PBE+D3 predicts that Si6C3SnGe2 (#8) (remark: doubtful: it includes the strain energy of another functional's geometry) has an energy relative to the composition-weighted average of Si2CSn and Si2CGe in their R3m forms of -3.334 meV atom⁻¹.